First-principles data

We ran rev-vdW-DF2 on CH$_{2}$C(O)CHC(CH$_{2}$)O* dissociation to CH$_{2}$C(O)CHC(CH)O* + H* at the (211) surface of rhodium (remark: not checked against measurements) and found that its energy change of the surface reaction, each species adsorbed on its own is -0.08 eV.
We ran optB88-vdW//rev-vdW-DF2 on the IrF$_{6}$(a) + H(a) → IrF$_{5}$(a) + HF(a) step at the silicon-terminated (011) plane of IrSi (indexed with b < a < c) (remark: this method puts whole depositions too far uphill) and found that its energy change of the surface reaction, each species adsorbed on its own is -0.95 eV.
When Al(CH$_{3}$)Br* dissociation into AlBr* and CH$_{3}$* on Mo(110) is calculated with r²SCAN+rVV10//rev-vdW-DF2 (remark: this method puts whole depositions too far uphill; a bond is so stretched that an adsorbate may be little more than its pieces), the energy change of the surface reaction, each species adsorbed on its own is 0.09 eV.
We ran HSE06-D3(BJ)//r²SCAN+rVV10 on the reaction O-H* + Ru(EtCp)2 → O-Ru(EtCp)* + EtCpH (Ru(EtCp)2 = bis(ethylcyclopentadienyl)ruthenium) on amorphous WO3 with 4.1 OH per nm² (a model of tungsten's native oxide) (1.46 nm² cell) (remark: not checked against measurements; one patch of a glass that a learned potential made) and found that its reaction energy to the adsorbed products, relative to the separated reactants is -0.38 eV, its reaction energy including product desorption, relative to the separated reactants is 0.85 eV and its reaction energy for desorption of the gaseous product is 1.23 eV.
When CH$_{2}$CHCH$_{2}$* dissociation to CH$_{2}$CHCH* + H* at the (111) surface of nickel is calculated with rev-vdW-DF2 (remark: not checked against measurements), the energy change of the surface reaction, each species adsorbed on its own is 0.00 eV.
When the reaction NH2NH* → NHNH* + H* on Mo/N-terminated β-Mo2N(001) is calculated with rev-vdW-DF2 (remark: not checked against measurements), the energy change of the surface reaction, each species adsorbed on its own is -0.75 eV.
When the elementary step WF$_{6}$* + SiCl$_{3}$* → WF$_{5}$* + SiCl$_{3}$F* on Si-terminated tetragonal WSi$_{2}$(112) is calculated with r²SCAN+rVV10//rev-vdW-DF2 (remark: this method puts whole depositions too far uphill), the energy change of the surface reaction, each species adsorbed on its own is 0.14 eV.
When the reaction SiH2* → SiH* + H* (decomposition of an adsorbed fragment; the group's H moves to a surface Si atom that is bonded to its site) bridging neighbouring atoms of two dimers in one row (Si and Si) on otherwise bare Si(001)-(2×1) strained +3.0% in plane (2.51 nm² cell) is calculated with rev-vdW-DF2//r²SCAN+rVV10 (remark: not checked against measurements; a bare dimer is flat rather than buckled in some state; a state with two lone dangling bonds may have a lower, spin-polarized form; on this stretched face a flat dimer may be lower; the reference surface isn't in its lowest form), the energy of reaction is 0.14 eV.
We ran RPBE//rev-vdW-DF2 on the reaction cyclo[C(C(CH)(CH3))CHCHC(CH2)CHCH]* → cyclo[C(C(C)(CH3))CHCHC(CH2)CHCH]* + H* on Ru(10-11) (remark: not checked against measurements) and found that its energy change of the surface reaction, each species adsorbed on its own is -0.25 eV.
We ran rev-vdW-DF2//r²SCAN+rVV10 on the reaction N-H* + HfCp(NMe2)3 → N-Hf(NMe2)3* + CpH (HfCp(NMe2)3 = (cyclopentadienyl)tris(dimethylamido)hafnium) on AlN(0001) with every outermost Al atom capped, 75% by NH$_{2}$ and 25% by NH$_{3}$ (1.00 nm² cell) (remark: not checked against measurements; the polar slab has an unscreened field) and found that its overall energy change from isolated reactants to isolated products (with annealing of the surface) is 0.57 eV.
We ran optB88-vdW//r²SCAN+rVV10 on the reaction O-H* + Hf(NMe2)4 → O-Hf(NMe2)3* + HNMe2 (Hf(NMe2)4 = tetrakis(dimethylamido)hafnium) at a full inhibitor layer of butanethiol (bound by BuSH + OH* → C4H9S* + H2O; 3.1 per nm²) on a-Ta$_{2}$O$_{5}$ with an OH site density of 4.7 sites/nm² (1.27 nm² cell) (remark: not checked against measurements; one patch of a glass that a learned potential made; the slab has a lower form) and found that its reaction energy to the adsorbed products, relative to the separated reactants is -1.98 eV and its reaction energy including product desorption, relative to the separated reactants is -1.54 eV.
When the reaction Si-O + NH3 → Si-NH2 + H-O of one molecule with one Si-O bond in amorphous Si2N2O (at one 1.67 Å bond picked for a low product, with the attacked Si bonded to 2 O and 2 N, and the leaving O to 2 Si at an angle of 89° to the bond) is calculated with PBE0-D3(BJ) on r²SCAN+rVV10 geometries (remark: the same calculation in r2SCAN+rVV10 missed its lab check on reaction energies; a learned potential made the glass; other bonds change too), the Δ$_{r}$E relative to the infinitely separated molecule and glass, negative if exoergic is -0.22 eV.